At the DFT (r2SCAN) level, TiRu2Si2 [#139] shows a density of 7.38 g/cm³, an energy above the lowest-energy combination of other phases of 244 meV/atom, an energy of cohesion of 5.91 eV atom⁻¹ and a N(EF) of 0.44 per eV per atom.

According to DFT (r2SCAN), Ce2Os2I [P-6m2] has a density of 9.17 g/cm³, an energy of cohesion of 5.73 eV atom⁻¹ and a N(EF) of 0.721 per eV per atom.

At the r²SCAN+rVV10 level, AlN [Fm-3m] shows a density of 4.15 g/cm³, an energy above the lowest-energy combination of other phases of 147 meV/atom and an energy of cohesion of 5.80 eV atom⁻¹. Measurements on AlN (P63mc) find a cohesive energy of 5.76 eV per atom (heats of formation). Measurements on AlN (wurtzite, P63mc) find a density of 3.3 g/cm³ (298 K).

At the r²SCAN+rVV10 level, CsCl3 [#62] shows a density of 3.04 g/cm³, an energy above the lowest-energy combination of other phases of -21 meV/atom and an energy of cohesion of 2.51 eV atom⁻¹.